optB88-vdW//rev-vdW-DF2 gives the reaction ScCp2Cl* → Sc(cyclo[CCHCHCHCH])CpCl* + H* on Al/Sc-terminated Al3Sc(111) precovered with 10.3 Sc per nm² (cell cross-section 2.03 nm^2) (remark: the same calculation in rev-vdW-DF2 missed its lab check on clean surfaces' barriers; the program warned about an electronic state; an adsorbed state may be short-lived; it may split as it lands; the surface itself rearranges) an activation barrier from the adsorbed reactant of 0.17 eV.
HSE predicts that an N vacancy with added H near the interface of Si3N4 on the polar faces of GaN (1.4 Å into the GaN from interface 1, the Ga face, (0001), of GaN against Si3N4) (remark: one site in one model; the defect moves or rebonds away from this site; the passivant doesn't stay bonded at the defect; its depth differs with its charge; not checked against measurements) has a binding energy (positive if bound) relative to a free H atom (charge -1 before and after) of 2.12 eV and a binding energy (positive if bound) relative to a free H atom (Fermi level at the CBM of GaN) of 2.25 eV.
r2SCAN+rVV10 predicts that the reaction O-GeH3* + O3 → O-GeH2(OOOH)* (oxidant's insertion; following O-H* + Ge2H6 → O-GeH3* + GeH4; the grafted Ge is bonded to one O of the surface; GeH3 = germyl) on α-cristobalite SiO2(101) with 4.9 single Si-OH groups per nm² (periodic surface cell, 1.63 nm²) (remark: not checked against measurements; one determinant describes ozone poorly) has an activation barrier (from the adsorbed state) of 0.15 eV, a transition-state energy (relative to the separated reactants) of -0.20 eV, a reverse barrier of 2.90 eV and an overall barrier (largest rise from any state to a later one) of 0.15 eV.
HSE06 on r2SCAN geometries gives an In atom (bonded to 6 O; 3.81 Å from the defect) at interstitial H (charge -1; as H on metal; nearest metals Zn at 1.6 Å, In at 2.0 Å, Zn at 2.7 Å, Zn at 2.8 Å and Zn at 3.1 Å) in amorphous 4:2:3 indium-gallium-zinc oxide (remark: such values missed their lab check, which had only other elements; a learned potential made the glass; usually not the lowest form at this charge; includes a lasting rearrangement of the glass) a quadrupole coupling C_Q of ¹¹⁵In of 123 MHz.
binary-encounter-Bethe (BEB) theory on Hartree-Fock orbitals with an ωB97M-V threshold gives gaseous GaHFCl (name: chlorofluorohydridogallium) (remark: this method missed its lab check) a peak total electron-impact ionization cross section of 6.83 Å².
HISS gives Cl_O in amorphous Ga-Zn oxide (Ga:Zn = 2:1) (O site, first shell in the undefected cell: 2 Ga at 1.85, 2.03 Å + 2 Zn at 2.12, 2.15 Å) (remark: a learned potential made the glass; not checked against measurements; one site in one model) a Fermi level, counted upwards from the conduction band minimum, at which the ion takes two electrons and parts into a neutral O vacancy and a distant ion (charge +1) of 0.02 eV.
r2SCAN on HSE06 geometries gives Ca on Al's site next to Hf on Al's site in wurtzite AlN (space group P63mc) (charge +1, spin 1/2, about C1 symmetry, nucleus: N with 4 Al at 1.85 to 1.90 Å, 2.78 Å from the atom with the most spin) (remark: in a test radical the isotropic part was over 25% off the all-electron value) an isotropic ¹⁴N hyperfine coupling a of 4.27 MHz and an axial ¹⁴N hyperfine coupling b (A∥ = a + 2b) of 3.31 MHz.
PBEsol on HSE06 geometries gives substitutional Sr on the Ga site in β-Ga2O3 (space group C2/m, #12) (charge +1, spin 1, on the Ga site with 6 O at a mean 2.00 Å, about Cs symmetry, nucleus: Ga with 6 O at 1.92 to 2.07 Å, 3.24 Å from the atom with the most spin, mean of 2 alike) (remark: a lower, rearranged state exists) a quadrupole coupling eQVzz/h of ⁶⁹Ga of 9.12 MHz and a net spin on the atom (in its Voronoi cell) of -0.003 electrons.